According to transition-state theory on optB88-vdW//r2SCAN+rVV10, the reaction Ru(CO)3(dmbd·H)* + H2 → Ru(CO)2(dmbd·H)(H2)* + CO on methylated amorphous SiO2 (a model of SiOCH), with 2.8 Si-CH3 and 1.4 OH per nm², carrying the product of O-H* + Ru(dmbd)(CO)3 → O-Ru(CO)3(dmbd·H)* (1.45 nm² cell, gas at 10 Pa) (remark: not checked against measurements; one patch of a glass that a learned potential made; the ligand could probably leave far faster unaided; the saddle may be that of another motion; the slab may have a lower form; with estimated vibrations) has a log10 of the net rate per site in s⁻¹ at 150 °C, for this reaction in the absence of competing ones of -12.2, a log10 of the net rate per site in s⁻¹ at 250 °C, for this reaction in the absence of competing ones of -9.1, a log10 of the net rate per site in s⁻¹ at 350 °C, for this reaction in the absence of competing ones of -7.0 and a log10 of the net rate per site in s⁻¹ at 450 °C, for this reaction in the absence of competing ones of -5.5.
According to transition-state theory on rev-vdW-DF2//r2SCAN+rVV10, the reaction Hf(NMe2)4 → Hf(NMe2)3* + NMe2* (Hf(NMe2)4 = tetrakis(dimethylamido)hafnium) on Ru(0001) with a (2×2) overlayer of 0.25 ML O in hcp hollow sites (1.01 nm² cell, gas at 10 Pa) (remark: this method missed its lab check on sticking probabilities; crowded by its periodic images; the product can fall back, so it assumes a further step that takes 1 s; the saddle may be that of another motion) has a log10 of the net rate per site in s⁻¹ at 150 °C, for this reaction in the absence of competing ones of -0.9, a log10 of the net rate per site in s⁻¹ at 250 °C, for this reaction in the absence of competing ones of -0.5, a log10 of the net rate per site in s⁻¹ at 350 °C, for this reaction in the absence of competing ones of -0.4 and a log10 of the net rate per site in s⁻¹ at 450 °C, for this reaction in the absence of competing ones of -2.4.
According to transition-state theory on optB88-vdW//r2SCAN+rVV10, the reaction O-H* + Ru(EtCp)2 → O-Ru(EtCp)* + EtCpH (Ru(EtCp)2 = bis(ethylcyclopentadienyl)ruthenium) at a full inhibitor layer of bis(dimethylamino)dimethylsilane (bound by SiMe2(NMe2)2 + H* → SiC4H12N* + C2H7N; 2.0 per nm²) on β-phase Si3N4(0001) covered by 6.0 OH and 6.0 NH per nm² (1.50 nm² cell, gas at 10 Pa) (remark: not checked against measurements; from a constrained structure, not a true saddle; the final products' energy is unknown; the slab has a lower form; with estimated vibrations) has a log10 of the net rate per site in s⁻¹ at 150 °C, for this reaction in the absence of competing ones of -41.2, a log10 of the net rate per site in s⁻¹ at 250 °C, for this reaction in the absence of competing ones of -33.5 and a log10 of the net rate per site in s⁻¹ at 350 °C, for this reaction in the absence of competing ones of -28.3.
At the transition-state theory on optB88-vdW//r2SCAN+rVV10 level, the reaction O-H* + Hf(NMe2)4 → O-Hf(NMe2)3* + HNMe2 (Hf(NMe2)4 = tetrakis(dimethylamido)hafnium) at a full inhibitor layer of bis(dimethylamino)dimethylsilane (bound by SiMe2(NMe2)2 + H* → SiC4H12N* + C2H7N; 1.8 per nm²) on amorphous Al2O3 with 7.2 OH per nm² (1.11 nm² cell, gas at 10 Pa) (remark: not checked against measurements; one patch of a glass that a learned potential made; the slab has a lower form; the top may be a constrained point on the way into the layer; with estimated vibrations) shows a log10 of the net rate per site in s⁻¹ at 150 °C, for this reaction in the absence of competing ones of -1.6, a log10 of the net rate per site in s⁻¹ at 250 °C, for this reaction in the absence of competing ones of -2.7 and a log10 of the net rate per site in s⁻¹ at 350 °C, for this reaction in the absence of competing ones of -3.4.
At the transition-state theory on optB88-vdW//r2SCAN+rVV10 level, the reaction MoO2Cl2 → MoO2Cl* + Cl* at a full inhibitor layer of trichloro(propyl)silane (bound by Si(nPr)Cl3 → SiC3H7* + 3 Cl*; 2.0 per nm²), less one molecule per cell, on pristine Mo(110) (1.54 nm² cell, gas at 10 Pa) (remark: not checked against measurements; an unconfirmed saddle; the inhibitors move aside, over an unknown barrier; the product can fall back, so it assumes a further step that takes 1 s; the reference layer relaxed to a lower form; with estimated vibrations) shows a log10 of the net rate per site in s⁻¹ at 250 °C, for this reaction in the absence of competing ones of 2.8, a log10 of the net rate per site in s⁻¹ at 400 °C, for this reaction in the absence of competing ones of 2.2 and a log10 of the net rate per site in s⁻¹ at 550 °C, for this reaction in the absence of competing ones of 1.8.
According to transition-state theory on r2SCAN+rVV10, the reaction Hf(OiPr)4 → C12H27HfO4* + H* (by C-H scission; Hf(OiPr)4 = tetraisopropoxohafnium) at a full inhibitor layer of butanethiol (bound by BuSH → C4H9* + S* + ½ H2; 2.7 per nm²) on pristine W(110) (1.48 nm² cell, gas at 10 Pa) (remark: not checked against measurements; an unconfirmed saddle; assumes that the H is carried off; with estimated vibrations) has a log10 of the net rate per site in s⁻¹ at 150 °C, for this reaction in the absence of competing ones of -10.1, a log10 of the net rate per site in s⁻¹ at 250 °C, for this reaction in the absence of competing ones of -9.4 and a log10 of the net rate per site in s⁻¹ at 350 °C, for this reaction in the absence of competing ones of -8.9.
According to transition-state theory on rev-vdW-DF2//r2SCAN+rVV10, the reaction OH* + benzotriazole → C6H4N3* + H2O on OH-terminated amorphous HfO2 (6.7 OH nm⁻²) (1.19 nm² cell, gas at 10 Pa) (remark: this method missed its lab check on sticking probabilities; a lower path may exist; one patch of a glass that a learned potential made; other bonds change too; the product can fall back, so it assumes a further step that takes 1 s) has a log10 of the net rate per site in s⁻¹ at 150 °C, for this reaction in the absence of competing ones of -3.4, a log10 of the net rate per site in s⁻¹ at 250 °C, for this reaction in the absence of competing ones of -3.9, a log10 of the net rate per site in s⁻¹ at 350 °C, for this reaction in the absence of competing ones of -2.9 and a log10 of the net rate per site in s⁻¹ at 450 °C, for this reaction in the absence of competing ones of -2.1.